Computed values

DFT-HSE06 run on FeCSi in No. 12, spins alternating (010) planes finished: net moment = 0.00 μB per atom
DFT-PBEsol run on HfPdFeGa in No. 216 (remark: not the ground state) finished: net moment = 0.23 μB per atom